First-principles data

| Compound | System | Functional | Remark | ⁶⁷Zn C_Q [MHz] |
|---|---|---|---|---|
| amorphous In-Zn-O with In:Zn = 1:5 | Zn atom (bonded to 5 O; 3.81 Å from the defect) at an O vacancy with one H 2.2 Å away (charge -1; as H on metal; the missing O was bonded to 4 Zn; the metals nearest to the vacant site are Zn at 1.6 Å, Zn at 1.6 Å, Zn at 1.9 Å, Zn at 2.3 Å and Zn at 3.4 Å) | LAK on r2SCAN geometries | such values missed their lab check; a learned potential made the glass; it may ionize in a larger cell; metals trap two of the electrons, and in HSE06 such forms are almost never as stable as charge +1; the sign means little, as η is near 1 | -7.9 |